K3VO4 (I-42m, #121) by HSE06 -> calculated smallest valence-to-conduction band separation at the same k-point 5.26 eV
TaSCl (R3m, #160) by HSE06 -> calculated smallest valence-to-conduction band separation at the same k-point 1.32 eV
Y2O2(CN2) (P-3m1, #164) by r2SCAN+rVV10 -> calculated smallest valence-to-conduction band separation at the same k-point 4.27 eV
SrZn2As2 (I4/mmm) by HSE06 -> calculated smallest valence-to-conduction band separation at the same k-point 1.18 eV